Simulation summary

β-phase Si₃N₄ (0001) surface functionalized with NH₂ at 6.0 groups/nm² and NH at 6.0 groups/nm², etch step (*N)ZrF3 + HF(g) + H2O(g) → *NH + H2O(g) + ZrF4(g) (HF breaking the last Zr-N back bond, with H2O as the proton's relay; once the site has reacted with 2 HF; Zr in place of the reacting Si atom; the site also has a dative bond to *NH2), supercell cross-section 1.50 nm² | transition-state theory on RPBE//r²SCAN+rVV10 (remark: r2SCAN+rVV10 missed its lab check on barriers; a higher saddle may lie on the way) | log10 of the rate constant of crossing the barrier in s⁻¹ (from the adsorbed state, 25 °C): -6.6 | log10 of the rate constant of crossing the barrier in s⁻¹ (from the adsorbed state, 250 °C): 1.5 | log10 of the rate constant of crossing the barrier in s⁻¹ (from the adsorbed state, 600 °C): 5.8
SiO₂ on polar-face GaN, Ga dangling bond (backed by three N) with Ge in place of the Ga (charge 0; 0.4 Å into the GaN from the interface at the Ga face (0001) of GaN; nearest its centre are Ge at 0.0 Å, N at 2.0 Å and N at 2.0 Å) in a stack | PBEsol on HSE06 geometries (remark: atoms' shifts narrowly missed their lab check; one small model of the interface) | initial-state Ga 2p binding-energy shift caused by the defect (mean over 2 atoms 3.4 Å from the defect's centre): -0.01 eV | initial-state O 1s binding-energy shift caused by the defect (one atom 3.4 Å from the defect's centre): 0.03 eV
a shorted capacitor of wurtzite Ga0.67Sc0.33N (0001) between Ti-ended TiB2(0001) electrodes, 8 cation planes thick, ordered alloy with zigzag chains of the rarer cation, AlB2-type TiB2 strained to fit the film, single domain | PBEsol on r²SCAN+rVV10 geometries (remark: the same calculation in r2SCAN+rVV10 missed its lab check; the electrode is strained by up to 5.3%; an interface reacted; rough, as the potential in the film isn't linear; includes any change in the interface's bonding) | change in the electron barrier on polarization switching (pointing away from the electrode minus toward it): -0.34 eV
a-Ga-Zn-O (cation ratio Ga:Zn = 1:2), O atom (bonded to 1 Ga and 3 Zn at 1.92 to 2.03 Å), defect-free quenched configuration #5 | r2SCAN (remark: such values missed their lab check; a learned potential made the glass) | quadrupole coupling C_Q of ¹⁷O: 1.82 MHz | field-gradient asymmetry η: 0.70